Simulation summary

Q: What does DFT-PBE give for CaCrCl<sub>5</sub> (space group C2/c, #15) (spin-unpolarized) (remark: doubtful: it includes the strain energy of another functional's geometry)?
A: The E − E(FM start) is 2034 meV per Cr atom.